Simulation summary

WC gives a (110) film of MnAu8Cu2 (about 8 Å thick (on the ordered crystal's own axes), with Pd for the outermost Au) a near-Fermi-level density of states (DOS, window half-width ≈ 0.2 eV) of 0.288 states/eV per atom and a largest atomic spin magnetic moment of 4.115 μ_B.
DFT-PBEsol predicts that AlGa3P2As2 [P-1] has an orientationally averaged effective hole mass (harmonic average) of 0.216 m_e and a mixing energy relative to Ga2PAs and Al2PAs in the P21/m structure of -5.363 meV atom⁻¹.